DFT results

LAK on r²SCAN geometries predicts that a Ga atom (bonded to 4 O; 3.26 Å from the defect) at interstitial H (charge -1; as a hydroxyl; nearest metals Ga at 2.4 Å, Zn at 2.4 Å, Ga at 2.7 Å, Ga at 2.8 Å and Ga at 2.8 Å) in a-GaZnO (Ga:Zn = 1:1) (remark: such values missed their lab check; a learned potential made the glass; metals trap two of the electrons, and in HSE06 such forms are almost never as stable as charge +1; includes a lasting rearrangement of the glass) has a C_Q(⁷¹Ga) of 12.2 MHz.
DFT (r2SCAN) predicts that a Ga atom (bonded to 5 O; to 4 O without the defect; 3.30 Å from the defect) at an O vacancy (charge 0; the missing O was bonded to 2 In, 1 Ga and 1 Zn; nearest metals Zn at 1.8 Å, In at 1.9 Å, In at 2.7 Å, Ga at 3.3 Å and Ga at 3.5 Å) in a-InGaZnO4 (cooling rate 270 K/ps) (remark: such values missed their lab check; a learned potential made the glass; includes a lasting rearrangement of the glass) has a C_Q(⁷¹Ga) of -5.5 MHz and an asymmetry parameter of the nuclear quadrupole interaction of 0.68.
HSE06 on r²SCAN geometries predicts that a Ga atom (bonded to 4 O at 1.83 to 1.89 Å) (the lower in coupling of 2 such) in Ga2O3 with an amorphous structure (quenched, defect-free, sample ID 2) (remark: such values missed their lab check; a learned potential made the glass) has a C_Q(⁷¹Ga) of 12.2 MHz.
HSE06 on r²SCAN geometries predicts that a Ga atom (neighbours O at 1.85, 1.89, 1.89 and 2.02 Å; H at 1.76 Å; nearest metal In at 2.91 Å; 1.76 Å from the defect) at interstitial H (charge -1; as H on metal; nearest metals Ga at 1.8 Å, In at 2.0 Å, In at 2.7 Å, In at 3.1 Å and In at 3.4 Å) in a-InGaO (In:Ga = 1:1) (remark: such values missed their lab check; a learned potential made the glass; usually not the lowest form at this charge; includes a lasting rearrangement of the glass) has a C_Q(⁷¹Ga) of -19.8 MHz and an asymmetry parameter of the nuclear quadrupole interaction of 0.29.